DFT results

non-crystalline In–Ga–Zn oxide with [In]:[Ga]:[Zn] = 1:3:6, Zn atom (neighbours O at 1.95, 2.00, 2.02 and 2.10 Å; nearest metal Ga at 2.61 Å; 1.98 Å from the defect) at an O vacancy (charge +1; the missing O was bonded to 1 Ga and 3 Zn; nearest metals Ga at 1.6 Å, Zn at 2.0 Å, Zn at 2.0 Å, Zn at 2.6 Å and Zn at 3.5 Å) by HSE06 on r2SCAN geometries (remark: a learned potential made the glass; this form is never the stable one in HSE06) => s-orbital spin population in the atom's PAW sphere -0.002 electrons, atomic p spin population (PAW sphere) 0.000 electrons, d component of the site-projected spin magnetisation (PAW sphere) 0.004 electrons
reduced-density amorphous InGaZnO4 (ρ = 4.75 g cm⁻³), O atom (neighbours Ga at 1.86 Å (which has 4 O), In at 2.04 Å (5 O), In at 2.12 Å (4 O); 2.6 Å from the defect) at an O vacancy holding one H (charge 0; as H on metal; the missing O was bonded to 2 In and 1 Ga; nearest metals Ga at 1.7 Å, In at 2.7 Å, Zn at 3.3 Å, Ga at 3.3 Å and In at 3.4 Å) by HSE06 on r2SCAN geometries (remark: a learned potential made the glass) => s-orbital spin population in the atom's PAW sphere 0.006 electrons, atomic p spin population (PAW sphere) 0.048 electrons